MgBeGe2P3Sb (space group P1) by r²SCAN-L => formation energy -0.2 eV atom⁻¹